DFT results

r2SCAN+rVV10//rev-vdW-DF2 run on *CH3NC(CH3)NC + *O → *CH2NC(CH3)NC + *OH on Ni(111) (remark: not checked against measurements) finished: ΔrE for separately adsorbed species = 0.20 eV
RPBE//rev-vdW-DF2 run on decomposition of adsorbed Al(CH3)3Cl to adsorbed Al(CH3)2Cl and adsorbed CH3 on Al-terminated θ-CuAl2(001) (remark: this method puts whole depositions too far uphill) finished: ΔrE for separately adsorbed species = -0.48 eV